Simulation summary

Q: What does HSE06 on r²SCAN geometries give for a Ga atom (bonded to 4 O; 2.67 Å from the defect) at an O vacancy holding one H (charge -1; as H on metal; the missing O was bonded to 1 In, 1 Ga and 1 Zn; nearest metals In at 1.9 Å, Ga at 2.1 Å, Zn at 2.1 Å, Ga at 2.8 Å and Ga at 3.2 Å) in InGaZnO4 (amorphous) (remark: such values missed their lab check; a learned potential made the glass; it may ionize in a larger cell; metals trap two of the electrons, and in HSE06 such forms are almost never as stable as charge +1)?
A: The ⁷¹Ga quadrupolar coupling constant C_Q is -14.9 MHz.